Computed values

According to HSE06, As on N's site next to B on Ga's site in wurtzite GaN [P63mc] (charge +1, spin 1/2, about Cs symmetry, nucleus: Ga with 3 N at 1.92 to 1.93 Å and 1 As at 2.31 Å, 2.31 Å from the atom with the most spin) (remark: the isotropic part lacks core polarization) has an A_iso(⁶⁹Ga) of -39.6 MHz and a ⁶⁹Ga anisotropic hyperfine parameter b (A∥ = a + 2b) of 4.79 MHz.

According to PBEsol on HSE06 geometries, the O_As–Si_As center in As1 Ga1 (charge -1, spin 1/2, about C1 symmetry, nucleus: Ga with 4 As at 2.45 to 2.46 Å, 4.05 Å from the atom with the most spin, the lower in isotropic coupling's size of 2 such) (remark: this charge is never the stable one; the isotropic part lacks core polarization) has an A_iso(⁶⁹Ga) of 88.8 MHz and a ⁶⁹Ga anisotropic hyperfine parameter b (A∥ = a + 2b) of 4.67 MHz.

According to HSE06, the Ca_Ga–Li_i center in beta-Ga2O3 [C2/m] (charge +1, spin 1/2, on the Ga site with 6 O at a mean 2.00 Å, about C1 symmetry, nucleus: Ga with 6 O at 1.94 to 2.07 Å, 4.39 Å from the atom with the most spin) (remark: the isotropic part lacks core polarization) has an A_iso(⁶⁹Ga) of -9.41 MHz and a ⁶⁹Ga anisotropic hyperfine parameter b (A∥ = a + 2b) of 0.78 MHz.

According to DD-PBE0 on HSE06 geometries, the W_In–V_In center in Ga1 In1 O4 Zn1 [P2/m] (Ga and Zn ordered in rows, charge -1, spin 1/2, on the In site with 6 O at a mean 2.19 Å and the In site with 6 O at a mean 2.19 Å, about C1 symmetry, nucleus: Ga with 5 O at 1.87 to 2.17 Å, 3.57 Å from the atom with the most spin) (remark: sensitive to the k-mesh; the isotropic part lacks core polarization) has an A_iso(⁶⁹Ga) of 60.2 MHz and a ⁶⁹Ga anisotropic hyperfine parameter b (A∥ = a + 2b) of 2.62 MHz.

According to r2SCAN on HSE06 geometries, the As_Ga defect in Ga1 P1 (charge -1, spin 1/2, about C3v symmetry, nucleus: Ga with 4 P at 2.35 to 2.36 Å, 6.97 Å from the atom with the most spin, mean of 3 alike) (remark: the isotropic part lacks core polarization; in a test radical the isotropic part was over 25% off the all-electron value) has an A_iso(⁶⁹Ga) of 30.7 MHz and a ⁶⁹Ga anisotropic hyperfine parameter b (A∥ = a + 2b) of 1.18 MHz.

According to PBEsol on HSE06 geometries, Ga on Hf's site next to interstitial H in HfZrO4 [Pc] (polar orthorhombic phase, Hf and Zr in alternate (001) planes, charge +1, spin 1/2, about C1 symmetry, nucleus: Ga with 5 O at 1.92 to 2.01 Å and 1 H at 2.15 Å, part of the defect, 2.5 Å from the atom with the most spin) (remark: a lower, rearranged state exists; the isotropic part lacks core polarization) has an A_iso(⁶⁹Ga) of -20.1 MHz and a ⁶⁹Ga anisotropic hyperfine parameter b (A∥ = a + 2b) of 0.95 MHz.

At the DD-PBE0 on HSE06 geometries level, the Ga_Al–Cu_i center in alpha-Al2O3 [R-3c] (charge +3, spin 1, about C1 symmetry, nucleus: Ga with 6 O at 1.85 to 2.20 Å, part of the defect, 3.78 Å from the atom with the most spin) (remark: the isotropic part lacks core polarization) shows an A_iso(⁶⁹Ga) of -3.63 MHz and a ⁶⁹Ga anisotropic hyperfine parameter b (A∥ = a + 2b) of 0.74 MHz.

At the PBEsol on HSE06 geometries level, the Ga_Al–O_N center in Al1 N1 (charge 0, spin 1/2, about Cs symmetry, nucleus: Ga with 3 N at 1.96 to 1.97 Å, part of the defect and with the most spin) (remark: this charge is never the stable one; the isotropic part lacks core polarization) shows an A_iso(⁶⁹Ga) of 2518 MHz and a ⁶⁹Ga anisotropic hyperfine parameter b (A∥ = a + 2b) of 71.9 MHz.

According to r2SCAN on HSE06 geometries, the Ga_P defect in In1 P1 (charge +3, spin 1/2, about Cs symmetry, nucleus: Ga with 1 P at 2.67 Å and 3 In at 2.78 to 3.02 Å, part of the defect and with the most spin) (remark: this charge is never the stable one; the isotropic part lacks core polarization; in a test radical the isotropic part was over 25% off the all-electron value) has an A_iso(⁶⁹Ga) of -261 MHz and a ⁶⁹Ga anisotropic hyperfine parameter b (A∥ = a + 2b) of 85.7 MHz.

At the HSE06 level, the Al_Si–Ga_Si center in low quartz (SiO2) (charge -1, spin 1/2, about C1 symmetry, nucleus: Ga with 4 O at 1.78 to 1.90 Å, part of the defect, 1.9 Å from the atom with the most spin) (remark: the isotropic part lacks core polarization) shows an A_iso(⁶⁹Ga) of -77.6 MHz and a ⁶⁹Ga anisotropic hyperfine parameter b (A∥ = a + 2b) of 1.72 MHz.